First-principles data

hydroxylated wurtzite ZnO(10-10) with 3.0 terminal OH, 3.0 bridging OH and 3.0 H2O per nm², with ClF3 adsorbed, coverage 0.75 per nm², reacted: split into OFCl (with O from the surface, unbound) and 2 × F (on Zn), 2 Cl-F bonds opened by r2SCAN+rVV10 (remark: not checked against measurements; other products may be lower) -> reactive adsorption energy from the gas (negative if exothermic) -2.67 eV
hexafluoroacetylacetone (enol) adsorbed on dried amorphous SiO2, with strained, exposed Si and 1.4 free OH per nm², coverage 0.69 per nm², reacted: split into C5HO2F6 (on Si) and H (on O), 1 O-H bond opened by RPBE-D3//r2SCAN+rVV10 (remark: the same calculation in r2SCAN+rVV10 missed its lab check; one small patch, and a learned potential made the glass; the surface is metastable, as it has a lower form; other products may be lower) -> reactive adsorption energy from the gas (negative if exothermic) -2.17 eV